HgCdO2(100) (C2/m) grown on PbF2(111) (Fm-3m); r2SCAN+rVV10; work of separation: 0.765 J/m²; shortest distance across: 2.33 Å; interface dipole: 0.182 eV
I4/mmm Sr2TiO4(001) on F-43m NbRuSb(100); r2SCAN+rVV10; work of separation: 0.971 J/m²; shortest distance across: 2.06 Å; interface dipole: -1.95 eV